Crystal & Space group & System & Functional & BEEF-vdW formation energy [eV atom⁻¹] & σ(ΔE$_{f}$) over the BEEF-vdW ensemble [eV atom⁻¹] & Spread in the energy relative to the mixture of competing phases [meV atom⁻¹] & Ensemble probability of stability against decomposition into its competing phases [%] \\
\hline
YRh4B4 & P42/nmc & compare: mixture & BEEF-vdW & -0.567 & 0.087 & 35 & 44 \\
Ca2ReC2 & Pnma & compare: mixture & BEEF-vdW & -0.044 & 0.210 & 101 & 17 \\
Ca$_{2}$Pd$_{6}$Al & Fm$\bar{3}$m & compare: mixture & BEEF-vdW & -0.712 & 0.132 & 60 & 36 \\
Cs$_{7}$Rb$_{2}$AuO & Cmcm & compare: mixture & BEEF-vdW & -0.353 & 0.117 & 11 & 0.00 \\
Ga2Al4Sb3As3 & I-42d & compare: mixture & BEEF-vdW & -0.289 & 0.139 & 10 & 0.00 \\